According to r2SCAN on r2SCAN+rVV10 geometries, a surface Ru atom (bonded to 2 H and 9 Ru, and to Si of the adsorbate; 1.1 Å below the adsorbate-free surface's top heavy atom) beside reacted SiH3(NiPr2) (split into C6H14NSi (on O and Ru) and 3 × H (on Ru)) on Ru(0001) surface with a 1/4 ML p(2×2) oxygen adlayer in hcp hollow sites (coverage = 0.99/nm2) (remark: other products may be lower) has a Bader charge of Ru (ground state) of -0.12 e and a Bader charge of Ru (with the core hole, counting its charge) of -0.41 e.